Calculations on tetragonal Bi₂GdO₄Cl (P4/mmm, #123) (-3% equibiaxial strain in (001), other strain components zero) with HSE06 yield a maximum spin magnetic moment on a single atom of 6.888 μB, an E_strain of 26.93 meV per atom and an average in-plane stress (tensile positive) of -9.007 GPa.
With HSE06, we obtain for monoclinic HNiOCl (Cm, #8) (↑↑↓ spin order) a maximum spin magnetic moment on a single atom of 1.684 μB and a total energy relative to the ferromagnetically initialised calculation of 3.239 meV per Ni atom.
Calculations on monoclinic IrAg₂PbF₈ (P2/m, #10) with LDA (remark: doubtful: the smearing may have much effect on the result) yield a maximum spin magnetic moment on a single atom of 0.000 μB.
With PBEsol+U, we obtain for a two-dimensional crystal of plutonium trichloride a maximum spin magnetic moment on a single atom of 5.089 μB.
Calculations on tetragonal ZnMnLa₂As₂S₂ (P-4m2, #115) (biaxially strained by +1% in the (100) plane) with HSEsol yield a maximum spin magnetic moment on a single atom of 4.237 μB.
Calculations on ZrMnO4 (P21/c) (at 3 GPa) with AK13 yield a maximum spin magnetic moment on a single atom of 2.902 μB.
With HSE06+D3, we obtain for C16H24Br4CuN2 (C2) (on the lattice of C16H24Cl4CuN2) a maximum spin magnetic moment on a single atom of 0.544 μB.
With SOGGA, we obtain for Ce2Au2O2TeS (Imma) a maximum spin magnetic moment on a single atom of 0.398 μB.
With SCAN0, we obtain for CrO (P42/mmc) (-2.4% biaxial strain in the (001) plane, other dimensions held) a maximum spin magnetic moment on a single atom of 3.467 μB.
Calculations on rhombohedral TiCr₂NiO₆ (R3, #146) with HSE06 yield a maximum spin magnetic moment on a single atom of 2.626 μB.
With r2SCAN, we obtain for hexagonal Fe₄BaO₇ (P6₃/m, #176) (remark: not the ground state) a maximum spin magnetic moment on a single atom of 4.107 μB.
With HSE06, we obtain for Fe2AsTe (P63/mmc) a maximum spin magnetic moment on a single atom of 2.523 μB.
With r2SCAN, we obtain for cubic AlRuSr₂O₆ (Fm-3m, #225) (remark: not the ground state) a maximum spin magnetic moment on a single atom of 1.963 μB and a median of the optical transition energies of 5.369 eV.
Calculations on orthorhombic lanthanum ferrite (Imma, #74) with PBEsol+U yield a maximum spin magnetic moment on a single atom of 4.095 μB and an energy relative to the P4/mbm phase of -33.52 meV per atom. As measured, LaFeO3 (Pnma) has an ordered moment of 4.6 μB (for Fe).
Calculations on monoclinic MnGe₇SeTe₇ (Cm, #8) with HSE06 yield a maximum spin magnetic moment on a single atom of 4.476 μB.
Calculations on BaOsF6 (R-3m) with PBEsol+SOC yield a maximum spin magnetic moment on a single atom of 1.144 μB and a largest magnitude of the atomic orbital moment μL of 0.458 μB.
Calculations on rhombohedral ZrMnY₂S₆ (R3, #146) (biaxially strained by +1.6% in the (10-10) plane) with TM yield a maximum spin magnetic moment on a single atom of 4.350 μB.
Calculations on tetragonal Co₃N₂ (I4/mmm, #139) with HSE06 yield a maximum spin magnetic moment on a single atom of 1.300 μB.
With HSE06, we obtain for tetragonal SmSF (P4/nmm, #129) a maximum spin magnetic moment on a single atom of 4.924 μB.
Calculations on orthorhombic NbFeGe₂ (Pmmn, #59) (UUDD spin arrangement) with r2SCAN yield a maximum spin magnetic moment on a single atom of 2.746 μB.
With vdW-DF2, we obtain for tetragonal CrRb₃O₈ (I-42m, #121) (cell parameters taken from K₃CrO₈) a maximum spin magnetic moment on a single atom of 1.085 μB.
Calculations on tetragonal Co₂Na₅S₄Br (I4mm, #107) with r2SCAN yield a maximum spin magnetic moment on a single atom of 2.207 μB.
Calculations on tetragonal Cr₃LaBa₂O₈ (P4/mmm, #123) with r2SCAN yield a maximum spin magnetic moment on a single atom of 2.720 μB.
Calculations on HfWVTe6 (P3m1) with HSE06 yield a maximum spin magnetic moment on a single atom of 1.708 μB.